First-principles data

N diffusion along the Σ5 (001) twist grain boundary in fcc Rh by RPBE (remark: the same calculation in r2SCAN missed its lab check) => relative energy of substitutional N, referenced to the most stable N state there 0.59 eV, interstitial N energy relative to the most stable N site there 0.00 eV